Computed values

Calculations on Cu2Zn4AlSi (P-6m2) with DFT-LDA (remark: doubtful: it includes the strain energy of another functional's geometry) yield a ΔH_f of 0.00 eV atom⁻¹.
Calculations on Mo2S2Se4W (Cm) (+2.4% [010] uniaxial strain) with r²SCAN+D3(BJ) (remark: without LO-TO splitting) yield a highest Γ-point phonon frequency of 407 1/cm.
With DFT-LDA, we obtain for CoCu8 (I4/mmm) a net magnetization of 0.10 Bohr magnetons per atom.
With mBJ, we obtain for ordered Ga0.5Al0.5BP2 (Pm) (-1.6% equibiaxial strain in (100)) a theoretical bandgap energy of 1.01 eV.
With r²SCAN+D3(BJ), we obtain for ordered Zn0.5Mg0.5Se0.25Te0.75 (R3m) (remark: doubtful: it includes the strain energy of another functional's geometry) a ΔH_f of -0.86 eV atom⁻¹.
Calculations on CdHg2Zn2Se5 (R3m) with Stillinger-Weber (force field) yield a lowest optical-branch frequency at the BZ center (negative for an imaginary mode) of 29.97 1/cm.
With HSEsol, we obtain for ordered Sr0.5Ca0.5PbTe0.5SeS0.5 (Pm) a theoretical bandgap energy of 2.04 eV.
With r2SCAN meta-GGA, we obtain for Ag2MgS2Se2Si (Pc) a mean high-frequency relative permittivity of 5.664 and a long-wavelength index of refraction (isotropic average) of 2.380.